Crystal	Symmetry	Case	Functional	Remark	Result
Ti8ON7	Fm-3m	dilute Co solute	r2SCAN meta-GGA	it replaces Ti	heat of solution at saturation 2.55 eV; change of volume -1.2 Å³ per solute atom; solute moment 2.0 μB
ZrCu2Zn	Fm-3m	dilute Rh solute	r2SCAN meta-GGA	it replaces Cu	heat of solution at saturation 0.66 eV; change of volume 3.0 Å³ per solute atom
CsCl-type RuSi	Pm-3m	isolated Mn impurity	r2SCAN meta-GGA	it replaces Si	heat of solution at saturation -0.17 eV; change of volume 1.4 Å³ per solute atom; solute moment 3.8 μB
hexagonal Ni4LuB	P6/mmm	isolated Ca impurity	r2SCAN meta-GGA	it replaces Lu	heat of solution at saturation -0.01 eV; change of volume 1.5 Å³ per solute atom